Simulation summary

crystal	case	functional	remark	result
amorphous SiO2 with 2.1 OSiMe3 and 2.1 OH per nm²	recoil ejection of H from the surface, outermost H atom with 1 H-C bond to the surface, 4.964 eV recoil along the outward surface normal, 1.45 nm² cell, 0 K, single trajectory	r²SCAN molecular dynamics	a learned potential made the glass	kinetic energy of the H along the normal (at 1.86 fs) 3.26 eV; kinetic energy of the H along the normal (at 4.44 fs) 1.19 eV; kinetic energy of the H along the normal (at 8.74 fs) 0.34 eV; kinetic energy of the H along the normal (at 20 fs) 0.04 eV; kinetic energy of the H along the normal (at 42.08 fs) 0.03 eV
OH/NH-terminated β-Si₃N₄(0001) (6.0 and 6.0 nm⁻², respectively)	recoil ejection of H from the surface, PKA: H with 1 H–O bond to the surface, depth from topmost atom: 0.07 Å, E_PKA = 7.51 eV, direction: outward normal, cell: 1.50 nm², temperature: 0 K, one trajectory	r²SCAN molecular dynamics	-	kinetic energy of the H along the normal (at 1.43 fs) 7.01 eV; kinetic energy of the H along the normal (at 2.99 fs) 4.85 eV; kinetic energy of the H along the normal (at 4.86 fs) 2.30 eV; kinetic energy of the H along the normal (at 8.01 fs) 0.78 eV; kinetic energy of the H along the normal (at 12.76 fs) 0.45 eV
silicon (100) (clean p(2×2) asymmetric-dimer starting surface, HF uptake 5.1 nm⁻²)	recoil ejection of H from the surface, outermost H atom with 1 H-Si bond to the surface, 3.707 eV recoil along the outward surface normal, 1.18 nm² cell, 0 K, single trajectory	r²SCAN molecular dynamics	-	kinetic energy of the H along the normal (at 2.14 fs) 2.57 eV; kinetic energy of the H along the normal (at 4.98 fs) 1.12 eV; kinetic energy of the H along the normal (at 9.32 fs) 0.48 eV; kinetic energy of the H along the normal (at 15.59 fs) 0.23 eV
H/Cu(111) at a coverage of 4.6 atoms/nm²	recoil ejection of H from the surface, single trajectory, topmost H bonded to 3 Cu atoms of the slab and given 2.782 eV of kinetic energy along the outward normal, 0.66 nm² supercell, T = 0 K	r²SCAN molecular dynamics	-	kinetic energy of the H along the normal (at 2.41 fs) 2.25 eV; kinetic energy of the H along the normal (at 5.31 fs) 1.25 eV; kinetic energy of the H along the normal (at 9.61 fs) 0.47 eV; kinetic energy of the H along the normal (at 15.12 fs) 0.23 eV